Computed values

Crystal, Space group, System, Method, Remark, Result
Ti4Bi2SbAs5, Pm, -, BEEF-vdW, -, calculated energy band gap 0.00 eV
RhIn2, "Fm-3m, cubic", -, PET-OMAD-S (machine-learned potential), -, ΔHf -0.28 eV/atom
InGaSb2, "P-4m2, tetragonal", -, DFT (LDA), -, ΔHf -0.09 eV/atom
KBaBO3, "C2/m, monoclinic", -, DFT-HSE06, -, calculated energy band gap 5.18 eV
CuAl3Sb2Te2, "P-4m2, tetragonal", -, WC, doubtful: it includes the strain energy of another functional's geometry, ΔHf -0.22 eV/atom
BaCaAs2, "P-6m2, hexagonal", -, vdW-DF3-opt1, -, elastic tensor component C44 29.19 GPa; polycrystalline Poisson's ratio ν (Hill average) 0.268; polycrystalline longitudinal sound velocity 4.140 km/s; aggregate shear-wave velocity VS 2.331 km/s; Debye temperature derived from elastic moduli 246.7 K
IrPt4, I4/m, "+2% uniaxial strain along [110], other dimensions held", DFT-HSE06, -, lowest q = 0 optical phonon frequency ν_opt (minus sign if imaginary) 73.70 1/cm
Ba2TlIO6, "R-3, rhombohedral", -, DFT-HSE06, -, calculated Eg^dir 3.740 eV; hole conductivity effective mass (directional harmonic mean) 0.943 m₀
NbRhSn half-Heusler, -, "+1.5% uniaxial strain along [111], other dimensions held", DFT (LDA), -, calculated Eg^dir 0.816 eV
YScIn2N4, "P4mm, tetragonal", "-3% uniaxial strain along [001], other dimensions held", TASK, -, calculated energy band gap 1.27 eV
Hf2In2N, R-3m, -, DFT-r2SCAN, -, ΔHf -0.89 eV/atom
Ga3AlN2P2, P3m1, -, DFT-PBEsol, -, "elastic tensor component C44 51.80 GPa; polycrystalline Poisson's ratio ν (Hill average) 0.280; hardness (Vickers, empirical estimate) 8.954 GPa; polycrystalline longitudinal sound velocity 6.622 km/s; aggregate shear-wave velocity VS 3.659 km/s; Debye temperature derived from elastic moduli 489.1 K"